Calculated properties

Task: estimate the rev-vdW-DF2//r2SCAN+rVV10 result for the reaction OH* + EtSH → SEt* + H2O (surface group's replacement) on α-cristobalite SiO2(101) with 4.9 single Si-OH groups per nm² (1.63 nm² supercell) (remark: not checked against measurements).
Answer: energy of adsorption before reaction, with negative values for bound states -0.60 eV, energy of reaction between isolated reactants and isolated products 0.37 eV, overall reaction energy at the best site found, separated reactants to separated products 0.31 eV, pre-desorption reaction energy, from separated reactants to adsorbed products -0.13 eV and E_des of the gaseous product 0.50 eV

Q: What does RPBE//r2SCAN+rVV10 give for the etch step Cl2(g) → Cl (held as an anion, near the surface but with no covalent bond to it) + Cl (on the site's own Si and its neighbour Si), with the surface's Si-Si parted (the first reaction of Cl2 near the Si-Si back bond of (*Si)2(*SiCl)SiCl) on Si(100)-(2×1) passivated with one Cl per dimer atom (two per dimer) (1.18 nm² supercell) (remark: not checked against measurements)?
A: The energy of adsorption before the reaction step (negative if bound) is 0.12 eV and the reaction energy referenced to the separated reactants is 0.79 eV.